## Ga$_{2}$NP (P3m1, trigonal), (11-20) facet, 3.6 Å film
PBE results
E$_{vac}$ − E$_{CBM}$: 3.15 eV